{"compound": "CuCr2O4", "space_group": "I41md", "method": "DFT (r2SCAN)", "density [g/cm³]": 5.47, "energy above competing phases [meV/atom]": 4, "cohesive energy [eV/atom]": 5.13, "experiment": "CuCr2O4 (phase not stated): density = 5.4 g/cm³ (tetragonal)"}
{"compound": "tetragonal HfCoCuAl4", "space_group": "#123", "system": "non-spin-polarized", "method": "DFT (r2SCAN)", "density [g/cm³]": 6.39, "cohesive energy [eV/atom]": 4.62, "states at Fermi level [per eV per atom]": 0.35}
{"compound": "triclinic C3S2Cl4", "space_group": "#2", "method": "r2SCAN+D4", "density [g/cm³]": 2.03, "energy above competing phases [meV/atom]": 140}
{"compound": "hexagonal Zr2Fe3Zn", "space_group": "#194", "method": "DFT (r2SCAN)", "density [g/cm³]": 7.63, "energy above competing phases [meV/atom]": 48, "cohesive energy [eV/atom]": 4.67, "states at Fermi level [per eV per atom]": 0.36}
{"compound": "Ti2MoTe2", "space_group": "I4/mmm", "method": "r2SCAN+rVV10", "density [g/cm³]": 7.00, "energy above competing phases [meV/atom]": 102, "cohesive energy [eV/atom]": 4.74, "states at Fermi level [per eV per atom]": 0.53}
{"compound": "tetragonal Ti2F7", "space_group": "#139", "method": "r2SCAN+U", "density [g/cm³]": 3.18, "energy above competing phases [meV/atom]": 2, "states at Fermi level [per eV per atom]": 0.25}
{"compound": "trigonal Ni2Al", "space_group": "#164", "method": "DFT (r2SCAN)", "density [g/cm³]": 7.12, "energy above competing phases [meV/atom]": 29, "cohesive energy [eV/atom]": 4.78, "states at Fermi level [per eV per atom]": 0.50}
{"compound": "monoclinic Ca2La2InI5", "space_group": "#12", "method": "optB86b-vdW", "density [g/cm³]": 4.71, "energy above competing phases [meV/atom]": 89, "states at Fermi level [per eV per atom]": 0.07}
{"compound": "trigonal Ni3O2(PO4)", "space_group": "#164", "method": "DFT-PBE", "density [g/cm³]": 5.16, "energy above competing phases [meV/atom]": 146, "cohesive energy [eV/atom]": 4.77, "states at Fermi level [per eV per atom]": 0.45}
{"compound": "LaCuSi", "space_group": "P-6m2", "method": "DFT (r2SCAN)", "density [g/cm³]": 5.96, "energy above competing phases [meV/atom]": 12, "cohesive energy [eV/atom]": 4.82, "states at Fermi level [per eV per atom]": 0.51}
{"compound": "monoclinic Nb3W2Ge3", "space_group": "#12", "method": "DFT (r2SCAN)", "density [g/cm³]": 11.22, "energy above competing phases [meV/atom]": 53, "cohesive energy [eV/atom]": 6.15, "states at Fermi level [per eV per atom]": 0.54}
{"compound": "monoclinic Ni4Zn3B2", "space_group": "#12", "method": "DFT (r2SCAN)", "density [g/cm³]": 8.00, "energy above competing phases [meV/atom]": 45, "cohesive energy [eV/atom]": 4.16, "states at Fermi level [per eV per atom]": 0.34}
{"compound": "orthorhombic NaTiCl3", "space_group": "#70", "method": "r2SCAN+U+rVV10", "density [g/cm³]": 2.48, "energy above competing phases [meV/atom]": 20}
{"compound": "orthorhombic CsHgOBr", "space_group": "#63", "method": "r2SCAN+rVV10", "density [g/cm³]": 6.21, "energy above competing phases [meV/atom]": 40, "cohesive energy [eV/atom]": 2.68}
{"compound": "monoclinic USb2O6", "space_group": "#12", "method": "r2SCAN+D4", "density [g/cm³]": 7.17, "energy above competing phases [meV/atom]": 10}
{"compound": "cubic TiBe4Al", "space_group": "#216", "method": "DFT (r2SCAN)", "density [g/cm³]": 2.88, "energy above competing phases [meV/atom]": 204, "cohesive energy [eV/atom]": 3.99, "states at Fermi level [per eV per atom]": 0.45}